*CH₃CH(CH₃)OH → *CH₃CH(CH₃)O + *H on Rh(111) predosed with fluorine to 9.9 atoms nm⁻², in-plane cell area 1.01 nm²
functional: rev-vdW-DF2
remark: this method missed its lab check on clean surfaces' barriers
activation barrier from the adsorbed reactant: 1.75 eV
energy of the transition state less that on the clean surface, both relative to the gas: 0.19 eV

reaction Ir(CH2CHCHCH)(Cp)* → Ir(Cp)* + CH2CHCHCH* on Ir(100)
functional: rev-vdW-DF2
remark: this method missed its lab check
activation barrier from the adsorbed reactant: 0.38 eV

AlClI₃(ads) → AlI₃(ads) + Cl(ads) on Al/Cu-terminated θ-CuAl₂(101)
functional: rev-vdW-DF2
remark: this method missed its lab check; the path may rise further; only an estimate, as no saddle converged; further bonds break past the saddle
activation barrier from the adsorbed reactant: 0.22 eV

the reaction CH3NH* → CH3N* + H* on Al/Ru-terminated RuAl(110)
functional: rev-vdW-DF2
remark: this method missed its lab check
activation barrier from the adsorbed reactant: 0.62 eV

breakdown of Hf(HCl)NCl₃ already adsorbed on Hf/N-terminated HfN(100) into HfNCl₃* and HCl*
functional: RPBE//rev-vdW-DF2
remark: freeing the products takes more than this barrier; only an estimate, as no saddle converged; a reactant or product has no intact minimum
activation barrier from the adsorbed reactant: 0.12 eV

splitting of Al(CH₂CHCH₂)(CH₃)₂* into Al(CH₃)₂* and CH₂CHCH₂* on the Ni₂Al₃(101̄1) surface with aluminum as the outermost layer
functional: rev-vdW-DF2
remark: this method missed its lab check
activation barrier from the adsorbed reactant: 0.14 eV
energy of the transition state relative to the gas-phase reactant: -2.09 eV

Co(CH₂CHCH₂)(CO)₃(ads) → Co(CO)₃(ads) + CH₂CHCH₂(ads) on CoSi₂(111) (Si termination, Cl precoverage 8.1 nm⁻²), in-plane cell area 1.49 nm²
functional: RPBE//rev-vdW-DF2
remark: the surface itself rearranges; a lower path may have been missed; the reactant is unbound in this method, so this means little
activation barrier from the adsorbed reactant: 3.20 eV

*MoCl₄ → *MoCl₃ + *Cl on Mo(110) predosed with aluminum to 14.3 atoms nm⁻², in-plane cell area 1.12 nm²
functional: optB88-vdW//rev-vdW-DF2
remark: the same calculation in rev-vdW-DF2 missed its lab check on clean surfaces' barriers; it may split as it lands; further bonds break past the saddle
activation barrier from the adsorbed reactant: 0.42 eV

the reaction Ni(CH2CHCH2)(Cp)* → Ni(Cp)* + CH2CHCH2* on Ni-terminated δ-Ni2Si(100) (axes b < a < c) precovered with 2.9 N(CH3)2 per nm², 1.05 nm² cell
functional: r²SCAN+rVV10//rev-vdW-DF2
remark: the same calculation in rev-vdW-DF2 missed its lab check on clean surfaces' barriers; the layer rearranges into a higher form than its reference, and a lower one may exist; an adsorbate's ring lies on the surface, and has nearly left its metal; the surface itself rearranges
activation barrier from the adsorbed reactant: 0.82 eV

reaction cyclo[CH(SiI₃)CHCHCHCH]* → cyclo[CH(SiI₂)CHCHCHCH]* + I* on Ni/Si-terminated NiSi(010) (axes b < a < c)
functional: r²SCAN+rVV10//rev-vdW-DF2
remark: the same calculation in rev-vdW-DF2 missed its lab check
activation barrier from the adsorbed reactant: 0.52 eV
energy of the transition state relative to the gas-phase reactant: -2.46 eV

dissociation of SiH₃N(C(CH₃)(NCH(CH₃)₂))(CH(CH₃)₂)* into iPr-amd* and SiH₃* on Si-terminated NiSi₂(111), iPr-amd: N,N'-diisopropylacetamidinate
functional: rev-vdW-DF2
remark: this method missed its lab check; a lower, chelated state may have been missed
activation barrier from the adsorbed reactant: 0.34 eV

reaction Ni(tmeda)Cl2* → Ni(CH3N(CH2)CH2CH2N(CH3)CH3)Cl2* + H* on Al/Ni-terminated NiAl(110) precovered with 21.9 Ni per nm², 1.64 nm² cell, tmeda: tetramethylethylenediamine
functional: optB88-vdW//rev-vdW-DF2
remark: the same calculation in rev-vdW-DF2 missed its lab check on clean surfaces' barriers; the program warned about an electronic state; an adsorbed state may be short-lived
activation barrier from the adsorbed reactant: 0.81 eV

the reaction BH2N(C(CH3)(NCH3))(CH3)* → Me-amd* + BH2* on Ru(10-15), Me-amd: N,N'-dimethylacetamidinate
functional: r²SCAN+rVV10//rev-vdW-DF2
remark: the same calculation in rev-vdW-DF2 missed its lab check; a lower, chelated state may have been missed
activation barrier from the adsorbed reactant: 0.80 eV

splitting of adsorbed SiCl₄ into adsorbed SiCl₃ and one Cl adatom on the Si-terminated (112) face of tetragonal WSi₂ precovered with chlorine at an areal density of 8.0 atoms/nm², in-plane cell area 1.24 nm²
functional: r²SCAN+rVV10//rev-vdW-DF2
remark: the same calculation in rev-vdW-DF2 missed its lab check on clean surfaces' barriers; the surface itself rearranges; the layer has a lower arrangement that the search missed; the barrier may be too high, as the path starts above the reactants' lowest state; the layer rearranges into a higher form than its reference, and a lower one may exist; may include a further rebuilding of the surface
activation barrier from the adsorbed reactant: 3.22 eV

the reaction Ta(CH3)3Cl2* → Ta(CH2)(CH3)2Cl2* + H* on Si-terminated TaSi2(10-12) precovered with 17.7 Ta per nm², 1.53 nm² cell
functional: r²SCAN+rVV10//rev-vdW-DF2
remark: the same calculation in rev-vdW-DF2 missed its lab check on clean surfaces' barriers; the surface itself rearranges; it may split as it lands; the layer has a lower arrangement that the search missed
activation barrier from the adsorbed reactant: 0.63 eV

SiHCl₃* dissociation to SiHCl₂* + Cl* over Si-precovered, Si-terminated NbSi₂(101̄2) (13.7 adatoms/nm²), in-plane cell area 1.53 nm²
functional: RPBE//rev-vdW-DF2
remark: the layer has a lower arrangement that the search missed; the reactant is unbound in this method, so this means little
activation barrier from the adsorbed reactant: 1.06 eV

reaction Al(CH₃)₂Cl* → Al(CH₃)Cl* + CH₃* on Al/Sc-terminated Al₃Sc(111) precovered with 7.7 Br per nm², in-plane cell area 1.16 nm²
functional: optB88-vdW//rev-vdW-DF2
remark: the same calculation in rev-vdW-DF2 missed its lab check on clean surfaces' barriers
activation barrier from the adsorbed reactant: 1.96 eV
energy of the transition state relative to the gas-phase reactant: 1.33 eV

the reaction Pt(CH3)2(CO)2* → Pt(CH3)2(CO)* + CO* on Si-terminated PtSi(011) (axes b < a < c) precovered with 2.5 H per nm², 1.58 nm² cell
functional: rev-vdW-DF2
remark: this method missed its lab check on clean surfaces' barriers; it may split as it lands; only an estimate, as no saddle converged
activation barrier from the adsorbed reactant: 0.38 eV

CH₃OH(ads) → CH₃O(ads) + H(ads) on tetragonal MoSi₂(110) (Mo/Si termination)
functional: rev-vdW-DF2
remark: this method missed its lab check
activation barrier from the adsorbed reactant: 0.94 eV
energy of the transition state relative to the gas-phase reactant: 0.06 eV

the reaction CH3NCH* → CH3N* + CH* on Si/Ti-terminated Ti5Si3(0001)
functional: rev-vdW-DF2
remark: this method missed its lab check; the program warned about an electronic state
activation barrier from the adsorbed reactant: 1.11 eV

reaction Rh(CH2CHCH2)(CO)2* → Rh(CO)2* + CH2CHCH2* on Si-terminated MnP-type RhSi(011) (axes b < a < c) precovered with 3.8 N(CH3)2 per nm², in-plane cell area 1.58 nm²
functional: RPBE//rev-vdW-DF2
remark: the saddle is mainly another motion than the bond's breaking; the reactant is unbound in this method, so this means little
activation barrier from the adsorbed reactant: 0.33 eV

the reaction Co(iPr-amd)2* → Co(CH3CH(CH3)NC(CH3)NC(CH3)CH3)(iPr-amd)* + H* on Co/Si-terminated CoSi(100) precovered with 2.6 CH3 per nm², 1.56 nm² cell, iPr-amd: N,N'-diisopropylacetamidinate
functional: rev-vdW-DF2
remark: this method missed its lab check on clean surfaces' barriers; a bond is so stretched that an adsorbate may be little more than its pieces; the barrier may be far too high, as the path may not begin at the reactant's lowest pose
activation barrier from the adsorbed reactant: 1.00 eV

the reaction Al(CH3)2Cl* → Al(CH3)2* + Cl* on Al-terminated γ-TiAl(110) precovered with 8.8 CH3 per nm², 1.37 nm² cell
functional: RPBE//rev-vdW-DF2
remark: the surface itself rearranges; the layer rearranges into a lower form than its reference; an adsorbed state may be short-lived; the layer has a lower arrangement that the search missed; the barrier may be too high, as the path starts above the reactants' lowest state; the saddle has no imaginary mode on a rigid slab; counts from the reactant's rearranged layer; the top may be too high, as its layer is in a higher form than the reactant's; the search may have missed a lower arrangement of the layer; may include a further rebuilding of the surface; the layer is metastable; the reactant is unbound in this method, so this means little
activation barrier from the adsorbed reactant: 1.48 eV